First-principles data

Y2VIr2Rh [C2/m] was studied in LAK (remark: doubtful: it includes the strain energy of another functional's geometry), where its mixing energy relative to Y₂VIr₃ and Y₂VRh₃ in the R3̄m structure equals -7.438 meV/atom.